{"formula": "2L α-In2Se3 (tetrahedral sides inward, AcBbA/BcCaB → AcBbA/CaAbC sliding)", "case": "at +2% biaxial strain, sites lettered from the bottom, anions in capitals", "xc": "r2SCAN+rVV10", "remark": "not checked against measurements", "magnitude of the electrostatic potential step across a lone α-In2Se3 layer on this lattice [V]": 1.325, "2D elastic constant C11 of one layer [N/m]": 66.6, "2D elastic constant C12 of one layer [N/m]": 24.5}